DFT results

## HfSnS₄, free-standing 2D crystal, +3% uniaxial strain along the shortest lattice vector
DFT-PBEsol results
in-plane strain perpendicular to the loading direction: -0.763 %

## TiSn₂Se₆, free-standing 2D crystal, -1.5% uniaxial strain along the shortest lattice vector
DFT-PBE results
in-plane strain perpendicular to the loading direction: 0.459 %